DFT results

According to r2SCAN+U and HSE06, MgV₃O₆ (P1) has a maximum longitudinal piezoelectric coefficient e33* of 1.10 C m⁻², an effective d33 along the optimum direction of 22.4 pC/N, a maximum shear piezoelectric response d_shear of 26.8 pC/N, a hydrostatic charge coefficient dh (absolute value) of 16.2 pC/N, a piezoelectric voltage constant g33 maximized over crystal orientation of 177 mV m/N and a maximum k_t² of 12.2 %.
According to r2SCAN+rVV10 and r2SCAN, YAuTe₂ (Ima2) has a maximum longitudinal piezoelectric coefficient e33* of 0.25 C m⁻², an effective d33 along the optimum direction of 2.7 pC/N, a maximum shear piezoelectric response d_shear of 6.5 pC/N, a hydrostatic charge coefficient dh (absolute value) of 3.9 pC/N, a piezoelectric voltage constant g33 maximized over crystal orientation of 11.2 mV m/N and a maximum k_t² of 0.4 %.
According to r²SCAN, Cu₂GaBSe₄ (I4̄) has a maximum longitudinal piezoelectric coefficient e33* of 0.02 C m⁻², an effective d33 along the optimum direction of 0.3 pC/N, a maximum shear piezoelectric response d_shear of 2.5 pC/N, a hydrostatic charge coefficient dh (absolute value) of 0.0 pC/N, a piezoelectric voltage constant g33 maximized over crystal orientation of 3.1 mV m/N and a maximum k_t² of 0.0 %.
At the r2SCAN and HSE06 level, ZnNiCr₄S₈ (F4̄3m) shows a maximum longitudinal piezoelectric coefficient e33* of 0.24 C m⁻², an effective d33 along the optimum direction of 2.8 pC/N, a maximum shear piezoelectric response d_shear of 4.8 pC/N, a hydrostatic charge coefficient dh (absolute value) of 0.0 pC/N, a piezoelectric voltage constant g33 maximized over crystal orientation of 27.2 mV m/N and a maximum k_t² of 0.4 %.
According to r²SCAN, BaCu₂SiSeS₃ (P1) has a maximum longitudinal piezoelectric coefficient e33* of 0.53 C m⁻², an effective d33 along the optimum direction of 15.6 pC/N, a maximum shear piezoelectric response d_shear of 38.7 pC/N, a hydrostatic charge coefficient dh (absolute value) of 4.1 pC/N, a piezoelectric voltage constant g33 maximized over crystal orientation of 164 mV m/N and a maximum k_t² of 4.2 %.
According to r²SCAN, zinc-blende aluminum monophosphide has a maximum longitudinal piezoelectric coefficient e33* of 0.00 C m⁻², an effective d33 along the optimum direction of 0.0 pC/N, a maximum shear piezoelectric response d_shear of 0.0 pC/N, a hydrostatic charge coefficient dh (absolute value) of 0.0 pC/N, a piezoelectric voltage constant g33 maximized over crystal orientation of 0.2 mV m/N and a maximum k_t² of 0.0 %.
According to r²SCAN, RuSbAs (Pmn2₁) has a maximum longitudinal piezoelectric coefficient e33* of 0.14 C m⁻², an effective d33 along the optimum direction of 0.8 pC/N, a maximum shear piezoelectric response d_shear of 2.2 pC/N, a hydrostatic charge coefficient dh (absolute value) of 0.6 pC/N, a piezoelectric voltage constant g33 maximized over crystal orientation of 2.6 mV m/N and a maximum k_t² of 0.0 %.
At the r2SCAN+rVV10 and r2SCAN level, Ba₂Ca₂SbAsO (I4mm) shows a maximum longitudinal piezoelectric coefficient e33* of 0.33 C m⁻², an effective d33 along the optimum direction of 5.2 pC/N, a maximum shear piezoelectric response d_shear of 5.7 pC/N, a hydrostatic charge coefficient dh (absolute value) of 0.7 pC/N, a piezoelectric voltage constant g33 maximized over crystal orientation of 29.9 mV m/N and a maximum k_t² of 0.8 %.